{"formula": "ordered Ga₀.₅Al₀.₅As", "sg": "Cm", "xc": "PBEsol", "volume [Å³/atom]": 23.0}
{"formula": "ordered Ge₀.₂₅Si₀.₇₅O₂", "sg": "C2", "case": "under biaxial strain of -0.8% in the (001) plane", "xc": "PBEsol", "E_strain [meV per atom]": 0.612, "average in-plane stress (σ_xx + σ_yy)/2 (tensile > 0) [GPa]": -0.407}